transition-state theory on HSE06-D3(BJ)//r2SCAN+rVV10 gives the reaction O-H* + MoOCl4 → O-MoOCl3* + HCl on hydroxylated m-ZrO2(-111) with 4.5 × 10¹⁴ bridging OH/cm² (10 Pa gas pressure, 1.33 nm² cell) (remark: r2SCAN+rVV10 missed its lab check on sticking probabilities; a lower path may exist) a log10 of the reaction probability per surface collision at 250 °C of 0.0.

rev-vdW-DF2//PBE0-D3(BJ) gives the gas-phase reaction AlH2(CH2CHCH2) → AlH(CH2CHCH2) + H (remark: not checked against measurements) a ΔH_298K of reaction of 330.8 kJ mol⁻¹.

PBE0-D3(BJ) gives the gas-phase reaction Co(MeCp)(chd) → Co(MeCp) + chd (chd: 1,3-cyclohexadiene) (remark: not checked against measurements) a ΔH_diss(298 K) of the bond of 242.3 kJ mol⁻¹ and an entropy of reaction at 298 K and 1 bar of 209 J/(mol K).

rev-vdW-DF2 predicts that the surface reaction NH2NH_ads → NHNH_ads + H_ads on TiN(100), N/Ti termination (remark: this method missed its lab check) has a forward activation barrier from the adsorbed reactant of 1.06 eV.